DFT results

compound  space group  functional  result
Sc3Te2Se2  C2/m  r2SCAN+rVV10  ε″ (interband, 0.5 eV) 8.9; ε″ (interband, 0.75 eV) 4.7; ε″ (interband, 1 eV) 2.0; ε″ (interband, 1.25 eV) 1.4; ε″ (interband, 1.5 eV) 1.2; ε″ (interband, 2 eV) 4.0
K2AgCu2Cl6  C2/m  r2SCAN+U+rVV10  ε″ (interband, 0.5 eV) 5.5; ε″ (interband, 0.75 eV) 2.7; ε″ (interband, 1 eV) 1.2; ε″ (interband, 1.25 eV) 0.67; ε″ (interband, 1.5 eV) 1.0; ε″ (interband, 2 eV) 0.68
Ta2RhAu  Pmmm  r²SCAN  ε″ (interband, 3 eV) 13; ε″ (interband, 5 eV) 12
Zn2InGa4  Immm  r²SCAN  ε″ (interband, 0.5 eV) 119; ε″ (interband, 0.75 eV) 82; ε″ (interband, 1 eV) 85; ε″ (interband, 1.25 eV) 75; ε″ (interband, 1.5 eV) 60; ε″ (interband, 2 eV) 27
YScPt4Si2  Amm2  r²SCAN  ε″ (interband, 3 eV) 17; ε″ (interband, 5 eV) 9.4
RhPt7B3  Cm  r²SCAN  ε″ (interband, 3 eV) 13; ε″ (interband, 5 eV) 8.4
La2PdGa2  C2/m  r²SCAN  ε″ (interband, 0.5 eV) 67; ε″ (interband, 0.75 eV) 48; ε″ (interband, 1 eV) 40; ε″ (interband, 1.25 eV) 28; ε″ (interband, 1.5 eV) 22; ε″ (interband, 2 eV) 13
Ca4Ga2Si5  P2/m  r²SCAN  ε″ (interband, 0.5 eV) 40; ε″ (interband, 0.75 eV) 32; ε″ (interband, 1 eV) 28; ε″ (interband, 1.25 eV) 21; ε″ (interband, 1.5 eV) 15; ε″ (interband, 2 eV) 15
V5MoRu4  P4/mmm  r²SCAN  ε″ (interband, 3 eV) 32; ε″ (interband, 5 eV) 13
Nb4AuIn  Cmmm  r²SCAN  ε″ (interband, 3 eV) 20; ε″ (interband, 5 eV) 12
TiCuGa2  P4/mmm  r²SCAN  ε″ (interband, 3 eV) 13; ε″ (interband, 5 eV) 14
BaInGa2Sn  Imm2  r²SCAN  ε″ (interband, 3 eV) 16; ε″ (interband, 5 eV) 4.7
La5Bi2O12  C2/m  r²SCAN  ε″ (interband, 0.5 eV) 0.18; ε″ (interband, 0.75 eV) 0.10; ε″ (interband, 1 eV) 0.02; ε″ (interband, 1.25 eV) 0.00; ε″ (interband, 1.5 eV) 0.00; ε″ (interband, 2 eV) 0.06
B2 TmMg  Pm-3m  r²SCAN  ε″ (interband, 0.5 eV) 20; ε″ (interband, 0.75 eV) 19; ε″ (interband, 1 eV) 15; ε″ (interband, 1.25 eV) 21; ε″ (interband, 1.5 eV) 25; ε″ (interband, 2 eV) 16
MnRhSi  P-62m  r²SCAN  ε″ (interband, 3 eV) 19; ε″ (interband, 5 eV) 8.1
Sc2Hf3NbN6  C2/m  r²SCAN  ε″ (interband, 0.5 eV) 52; ε″ (interband, 0.75 eV) 26; ε″ (interband, 1 eV) 115; ε″ (interband, 1.25 eV) 39; ε″ (interband, 1.5 eV) 17; ε″ (interband, 2 eV) 5.5